When a surface Y atom (bonded to 6 O, and to S of the adsorbate; 1.5 Å below the adsorbate-free surface's top heavy atom) beside reacted EtSH (split into C2H5S (on Y) and H (on O)) on hydroxylated bixbyite Y2O3(111), with 3.1 bridging OH per nm² (coverage 0.52 per nm²) is calculated with PBEsol ΔSCF on r2SCAN+rVV10 geometries (remark: its lab check passed, but had no case like this; other products may be lower; less sure for a transition metal in a compound), the ΔBE(Y 3d5/2) vs. the substrate peak is 0.56 eV.
When the Al-vacancy pair (AlGa–VZn) in IGZO (InGaZnO4) in P2/m, monoclinic (cation-ordered cell, M = 1 μB at charge +1, M = 0 μB at charge 0) is calculated with r2SCAN (remark: one charge is never the lowest (negative U); the spin is unsure; such energies were too low in their lab check), the classical (Franck-Condon) emission energy for radiative electron capture at charge +1 is 0.18 eV and the vertical photoionization energy for hole emission from charge state +1 is 1.61 eV.
We ran r2SCAN on a Si dangling bond (backed by three Si, a centre of the Pb family) near the interface of SiO2 on Si(001) (model 3) (0.9 Å into the Si from interface 1, total charge 0, reaction: Si-H + HF → Si-F + H2) (remark: one path at one site in one model; the products have a lower arrangement; not checked against measurements) and found that its final-state energy minus the summed energies of the separate neutral passivated site and gas-phase HF molecule is -0.75 eV.
We ran optB88-vdW//rev-vdW-DF2 on the reaction Ru(Me-amd)2(CO)2* → Ru(Me-amd)2(CO)* + CO* on Ru(0001) precovered with 23.9 B per nm² (1.59 nm² cell, Me-amd: N,N'-dimethylacetamidinate) (remark: the same calculation in rev-vdW-DF2 missed its lab check on clean surfaces' barriers; the barrier may be too high, as the path starts above the reactants' lowest state; the surface itself rearranges; the search may have missed a lower arrangement of the layer; the clean surface was searched harder than the layer; it binds differently on the clean surface) and found that its transition-state energy relative to that on the clean surface, both referenced to the gas phase is 4.26 eV.
We ran B3LYP-D4/C-PCM on the third transition state in the aqueous cleavage of the Si-Si bond of Si(OH)3-SiF3 (a cluster model of silicon) by HF (3 further explicit waters, etchant at 1 mol/L, associative path; at this point: H transfer) and found that its distance between the central Si and the leaving Si is 4.280 Å and its absolute value of the imaginary frequency is 848 cm^-1.
We ran LC-ωPBE-D3(BJ)/SMD//B3LYP-D4 on the aqueous cleavage of the Si-O bond of Si(CH3)2-O in the ring Si(CH3)2O(SiH2O) (a cluster model of a low-k organosilicate) by water (helped by H3PO4) (3 additional explicit water molecules, 1 M etchant, associative mechanism) (remark: this method missed its lab check) and found that its free energy of activation ΔG_act (25 °C, max. rise from reactants or any prior minimum) is 43.5 kJ mol⁻¹ and its decadic logarithm of the Eyring–Polanyi rate per bond in s⁻¹ at 25 °C with etchant at 1 mol dm⁻³ is 5.2.
When the CHCHCHCHCHCH + O → CHCHCHCCHCH + OH reaction with all species adsorbed on Rh(100) is calculated with optB88-vdW//rev-vdW-DF2 (remark: not checked against measurements), the reaction energy with each species adsorbed separately is -0.03 eV.
When the reaction (MeCp)* → cyclo[C(CH3)CHCCHCH]* + H* on Al-terminated D023-ZrAl3(110) is calculated with r2SCAN+rVV10//rev-vdW-DF2 (remark: not checked against measurements), the reaction energy with each species adsorbed separately is 0.33 eV.
We ran r2SCAN on an O atom (bonded to 1 In and 2 Ga; 2.13 Å from the defect) at interstitial H (charge -1; as a hydroxyl; nearest metals Ga at 2.6 Å, In at 2.7 Å, In at 2.9 Å, In at 2.9 Å and Ga at 2.9 Å) in amorphous In-Ga oxide (In:Ga = 1:1) (remark: such values missed their lab check; a learned potential made the glass; metals trap two of the electrons, and in HSE06 such forms are almost never as stable as charge +1) and found that its C_Q (e²qQ/h) of ¹⁷O is 3.72 MHz and its EFG asymmetry parameter η is 0.34.
When solid Mg(C2H12B2N)2(dme) (C2H12B2N has SMILES [BH3-][N+]([BH3-])(C)C) (molecular crystal, sp. gr. C2/c, Z(primitive) = 4) is calculated with rev-vdW-DF2 (remark: this method missed its lab check on differences between like compounds; probably too high, as the crystal has no thermal expansion or disorder), the sublimation entropy ΔS_sub at 298 K and 1 bar is 217 J/(mol K).
We ran LAK on r2SCAN geometries on an In atom (bonded to 5 O; 2.97 Å from the defect) at an O vacancy holding one H (charge +1; as H on metal; the missing O was bonded to 1 In, 1 Ga and 1 Zn; nearest metals Ga at 1.9 Å, Zn at 2.2 Å, Zn at 2.7 Å, In at 3.0 Å and Ga at 3.7 Å) in a-In–Ga–Zn–O with cation ratio In:Ga:Zn = 2:1:2 (remark: such values missed their lab check, which had only other elements; a learned potential made the glass) and found that its ¹¹⁵In quadrupolar coupling constant C_Q is 191 MHz.
When the Ge-K pair (Ge_Si–K_i) in low quartz (silica) (charge 0, spin 1/2, about C1 symmetry, nucleus: O with 1 Si at 1.59 Å and 1 Ge at 1.84 Å, 1.84 Å from the atom with the most spin) is calculated with r2SCAN on HSE06 geometries (remark: this charge is never the stable one; in a test radical the isotropic part was over 25% off the all-electron value), the ¹⁷O isotropic hyperfine coupling constant is -141 MHz and the anisotropic ¹⁷O hyperfine coupling constant b (A∥ = a + 2b) is -28.4 MHz.